Simulation summary

Q: What does DFT (PBEsol) give for ordered Cd0.5Zn0.5O [#26] (ordered P1 structure with 67% unlike-atom pairs)?
A: The E_rel (reference: Cm ordering, 58% unlike pairs) is -16.78 meV atom⁻¹.

Q: What does DFT (PBE) give for Mg2Zn2S3Se [#1] (ordered P1 structure with 67% unlike-atom pairs) (remark: doubtful: it relaxed to a cell whose proportions differ from the given one's by over 8%)?
A: The E_rel (reference: Cm ordering, 58% unlike pairs) is 11.76 meV atom⁻¹.

Q: What does PBE+D3(BJ) give for ordered SnSe1.25S0.75 [#8] (ordered Cm structure with 50% unlike-atom pairs)?
A: The E_rel (reference: Cm ordering, 58% unlike pairs) is -0.636 meV atom⁻¹.